Calculated properties

DFT-r2SCAN run on CaMgO6Zr2 in Pmn21 finished: effective mass of electrons = 1.18 mₑ
DFT-PBEsol run on VFe3 in Pm-3n (remark: doubtful) finished: magnetization M = 1.25 μ_B/atom
WC run on alpha-cristobalite O2Si finished: reciprocal of the direction-averaged inverse hole effective mass = 1.833 mₑ
DFT-r2SCAN run on RuTa8 in I4/mmm, +1.5% biaxial strain in the (100) plane finished: atomic volume = 17.7 A^3/atom
DFT-r2SCAN run on O2Sr in Pnma, +1.5% biaxial strain in the (010) plane, other dimensions held finished: reciprocal of the direction-averaged inverse hole effective mass = 1.691 mₑ, strain energy = 2.880 meV/atom, average in-plane normal stress (+ tensile, − compressive) = 2.043 GPa
PET-OMat-S (machine-learned potential) run on VCo4Ge6 in I-42m finished: bulk elastic modulus = 141 GPa
DFT-HSE06 run on CrN in I4/mmm, +2% biaxial strain in the (110) plane, other dimensions held finished: highest spin magnetic moment among all atomic sites = 2.760 μ_B [lab value: unstrained CrN (orthorhombic, Pnma): ordered moment 2.4 μB (for Cr)]
rSCAN run on FeIrAs in P-62m, on the lattice of FeCoAs finished: average DOS within approximately ±0.2 eV of the Fermi level = 0.358 states/eV per atom, electron spin polarization in an energy window around E_F = -60.66 %, highest spin magnetic moment among all atomic sites = 2.308 μ_B